Calculated properties

amorphous In-Ga-Zn oxide (In:Ga:Zn = 4:2:3), In atom (bonded to 5 O; 3.16 Å from the defect) at an O vacancy (charge 0; the missing O was bonded to 1 In, 1 Ga and 1 Zn; nearest metals Ga at 1.5 Å, Zn at 1.6 Å, In at 2.1 Å, In at 3.2 Å and In at 3.4 Å) | r²SCAN (remark: not checked against measurements; a learned potential made the glass; with the core hole its sign may differ) | initial-state indium 1s core-electron binding energy minus its mean value in the film without defects 0.05 eV | initial-state In 1s core-level binding energy shift relative to the same atom in the defect-free structure 0.07 eV
low-density amorphous InGaZnO4 (5.53 g/cm³), In atom (with a share of the trapped electrons; neighbours O at 2.14, 2.16 and 2.18 Å; nearest metal Zn at 2.54 Å; 2.04 Å from the defect) at an O vacancy holding one H (charge -1; as H on metal; the missing O was bonded to 2 In, 1 Ga and 1 Zn; nearest metals Zn at 1.6 Å, In at 2.0 Å, In at 2.7 Å, Ga at 3.3 Å and Zn at 3.4 Å) | r²SCAN (remark: not checked against measurements; a learned potential made the glass; metals trap two of the electrons, and in HSE06 such forms are almost never as stable as charge +1; includes a lasting rearrangement of the glass; without the cell's charged background, about 0.2 eV higher per unit of positive charge; with the core hole its sign may differ) | initial-state indium 1s core-electron binding energy minus its mean value in the film without defects 0.03 eV | initial-state In 1s core-level binding energy shift relative to the same atom in the defect-free structure -0.17 eV
amorphous oxide with a metal composition of In:Ga:Zn = 2:2:1, In atom (bonded to 6 O; 3.89 Å from the defect) at interstitial H (charge -1; as a hydroxyl; nearest metals Zn at 2.5 Å, Ga at 2.5 Å, In at 2.7 Å, Ga at 2.8 Å and Ga at 2.8 Å) | r²SCAN (remark: not checked against measurements; a learned potential made the glass; metals trap two of the electrons, and in HSE06 such forms are almost never as stable as charge +1; without the cell's charged background, about 0.2 eV higher per unit of positive charge; with the core hole its sign may differ) | initial-state indium 1s core-electron binding energy minus its mean value in the film without defects -0.42 eV | initial-state In 1s core-level binding energy shift relative to the same atom in the defect-free structure 0.01 eV
amorphous In-Zn oxide (In:Zn = 5:1), In atom (neighbours O at 2.01, 2.04, 2.09 and 2.10 Å; nearest metal In at 3.16 Å; 2.5 Å from the defect) at interstitial H (charge +1; as a hydroxyl; nearest metals In at 2.5 Å, In at 2.7 Å, In at 2.8 Å, In at 2.8 Å and In at 2.9 Å) | r²SCAN (remark: not checked against measurements; a learned potential made the glass; without the cell's charged background, about 0.2 eV higher per unit of positive charge; with the core hole its sign may differ) | initial-state indium 1s core-electron binding energy minus its mean value in the film without defects 0.14 eV | initial-state In 1s core-level binding energy shift relative to the same atom in the defect-free structure 0.32 eV
amorphous oxide with a metal composition of In:Ga:Zn = 10:1:1, In atom (bonded to 6 O; 3.87 Å from the defect) at an O vacancy holding two H (charge +2; as one H on metal and a hydroxyl; the missing O was bonded to 3 In and 1 Zn; nearest metals In at 1.9 Å, In at 2.3 Å, Zn at 2.6 Å, In at 2.8 Å and In at 3.4 Å) | r²SCAN (remark: not checked against measurements; a learned potential made the glass; without the cell's charged background, about 0.2 eV higher per unit of positive charge; with the core hole its sign may differ) | initial-state indium 1s core-electron binding energy minus its mean value in the film without defects 0.26 eV | initial-state In 1s core-level binding energy shift relative to the same atom in the defect-free structure 0.17 eV
a-In-Ga-O (cation ratio In:Ga = 1:1), In atom (with a share of the trapped electrons; neighbours O at 2.10, 2.10 and 2.20 Å; nearest metal Ga at 2.60 Å; 2.92 Å from the defect) at interstitial H (charge -1; as a hydroxyl; nearest metals Ga at 2.5 Å, In at 2.6 Å, In at 2.8 Å, In at 2.9 Å and In at 3.0 Å) | r²SCAN (remark: not checked against measurements; a learned potential made the glass; metals trap two of the electrons, and in HSE06 such forms are almost never as stable as charge +1; includes a lasting rearrangement of the glass; without the cell's charged background, about 0.2 eV higher per unit of positive charge; with the core hole its sign may differ) | initial-state indium 1s core-electron binding energy minus its mean value in the film without defects -0.06 eV | initial-state In 1s core-level binding energy shift relative to the same atom in the defect-free structure -0.49 eV
amorphous oxide with a metal composition of In:Ga:Zn = 2:1:1, In atom (bonded to 5 O; 3.02 Å from the defect) at interstitial H (charge +1; as a hydroxyl; nearest metals Ga at 2.5 Å, Zn at 2.6 Å, In at 2.7 Å, Zn at 2.8 Å and In at 3.0 Å) | r²SCAN (remark: not checked against measurements; a learned potential made the glass; includes a lasting rearrangement of the glass; without the cell's charged background, about 0.2 eV higher per unit of positive charge; with the core hole its sign may differ) | initial-state indium 1s core-electron binding energy minus its mean value in the film without defects 0.16 eV | initial-state In 1s core-level binding energy shift relative to the same atom in the defect-free structure 0.42 eV
amorphous oxide with a metal composition of In:Ga:Zn = 1:1:4, In atom (bonded to 5 O; to 6 O without the defect; 2.44 Å from the defect) at an O vacancy (charge +2; the missing O was bonded to 1 In and 3 Zn; nearest metals Zn at 2.0 Å, Zn at 2.3 Å, In at 2.4 Å, Zn at 2.6 Å and Zn at 3.3 Å) | r²SCAN (remark: not checked against measurements; a learned potential made the glass; without the cell's charged background, about 0.2 eV higher per unit of positive charge; with the core hole its sign may differ) | initial-state indium 1s core-electron binding energy minus its mean value in the film without defects 0.49 eV | initial-state In 1s core-level binding energy shift relative to the same atom in the defect-free structure 0.68 eV
amorphous-phase In2O3, In atom (bonded to 5 O; 3.99 Å from the defect) at interstitial H (charge +1; as a hydroxyl; nearest metals In at 2.5 Å, In at 2.5 Å, In at 2.7 Å, In at 2.8 Å and In at 2.9 Å) | r²SCAN (remark: not checked against measurements; a learned potential made the glass; without the cell's charged background, about 0.2 eV higher per unit of positive charge; with the core hole its sign may differ) | initial-state indium 1s core-electron binding energy minus its mean value in the film without defects 0.18 eV | initial-state In 1s core-level binding energy shift relative to the same atom in the defect-free structure 0.17 eV
amorphous In-Ga-Zn oxide (In:Ga:Zn = 4:1:1), In atom (bonded to 6 O; 2.95 Å from the defect) at interstitial H (charge -1; as H on metal; nearest metals In at 1.9 Å, In at 2.1 Å, In at 2.9 Å, In at 3.0 Å and Zn at 3.4 Å) | r²SCAN (remark: not checked against measurements; a learned potential made the glass; usually not the lowest form at this charge; without the cell's charged background, about 0.2 eV higher per unit of positive charge; with the core hole its sign may differ) | initial-state indium 1s core-electron binding energy minus its mean value in the film without defects 0.14 eV | initial-state In 1s core-level binding energy shift relative to the same atom in the defect-free structure -0.01 eV
amorphous oxide with a metal composition of In:Ga:Zn = 5:1:3, In atom (bonded to 5 O and 1 H; to 6 O without the defect; 2.02 Å from the defect) at an O vacancy holding one H (charge -1; as H on metal; the missing O was bonded to 3 In and 1 Zn; nearest metals In at 1.9 Å, Zn at 2.3 Å, In at 2.3 Å, In at 2.5 Å and In at 3.7 Å) | r²SCAN (remark: not checked against measurements; a learned potential made the glass; it may ionize in a larger cell; metals trap two of the electrons, and in HSE06 such forms are almost never as stable as charge +1; without the cell's charged background, about 0.2 eV higher per unit of positive charge; with the core hole its sign may differ) | initial-state indium 1s core-electron binding energy minus its mean value in the film without defects -0.15 eV | initial-state In 1s core-level binding energy shift relative to the same atom in the defect-free structure -0.18 eV
a-In-Ga-O (cation ratio In:Ga = 3:1), In atom (bonded to 6 O; to 5 O without the defect; 3.87 Å from the defect) at an O vacancy (charge 0; the missing O was bonded to 3 In and 1 Ga; nearest metals In at 1.9 Å, In at 2.2 Å, In at 2.5 Å, Ga at 3.1 Å and Ga at 3.5 Å) | r²SCAN (remark: not checked against measurements; a learned potential made the glass; it may ionize in a larger cell; includes a lasting rearrangement of the glass; with the core hole its sign may differ) | initial-state indium 1s core-electron binding energy minus its mean value in the film without defects -0.20 eV | initial-state In 1s core-level binding energy shift relative to the same atom in the defect-free structure -0.11 eV
amorphous In-Ga oxide (In:Ga = 2:1), In atom (bonded to 5 O; to 6 O without the defect; 3.62 Å from the defect) at an O vacancy (charge 0; the missing O was bonded to 1 In and 2 Ga; nearest metals Ga at 2.0 Å, In at 2.1 Å, Ga at 2.3 Å, In at 2.4 Å and In at 3.2 Å) | r²SCAN (remark: not checked against measurements; a learned potential made the glass; with the core hole its sign may differ) | initial-state indium 1s core-electron binding energy minus its mean value in the film without defects 0.02 eV | initial-state In 1s core-level binding energy shift relative to the same atom in the defect-free structure 0.15 eV